Compound & Space group & Case & Method & net magnetization [μB/atom] \\
\hline
BaIrSnO6 & P312 & - & optB88-vdW & 0.2 \\
Fe2Pd3Ni3 & Pm & +1.5% biaxial strain in the (001) plane, other dimensions held & AM05 & 1.1 \\